Computed values

| Crystal | Symmetry | Functional | States at the Fermi level [per eV per atom] |
|---|---|---|---|
| ordered Hf<sub>4.5</sub>Ti<sub>0.5</sub>In | No. 123 | r²SCAN | 0.88 |